First-principles data

Q: What does HSE06+D3(BJ) give for an O vacancy near the interface of amorphous HfO2 on single-layer WSe2 (2.5 Å deep in the a-HfO2 layer measured from interface 1, bonded to 3 Hf) (remark: one site in one model; a metastable level; this method missed its lab check; includes rebonding)?
A: The vertical 0 → +1 transition level above the valence band maximum of monolayer WSe2 is 0.54 eV, the structural relaxation energy after vertical charging, q = 0 to q = +1 is 1.01 eV and the configuration-coordinate difference ΔQ between the +1 and 0 charge states is 6.8 amu^½ Å.